Within r²SCAN, AgAuCo2Cu2Sn2 in Pmmm (1/1 superlattice) (remark: doubtful: the cells may be in different spin or electronic states, so their differences needn't come from the stated change) is found to have an avg. distance from Au to its 12 NNs of 2.764 angstrom.
Within r²SCAN, AuCuCoSn in Pmmm (remark: doubtful: the cells may be in different spin or electronic states, so their differences needn't come from the stated change) is found to have an avg. distance from Au to its 12 NNs of 2.762 angstrom.
AgAu in Pmma (1/1 superlattice) was studied in r²SCAN, where its avg. distance from Au to its 12 NNs equals 2.911 angstrom.
Within r²SCAN, HfLi2AgAuHg in Pc (2 + 2 superlattice) is found to have an avg. distance from Au to its 12 NNs of 2.948 angstrom and an avg. distance from Ag to its 12 NNs of 2.975 angstrom.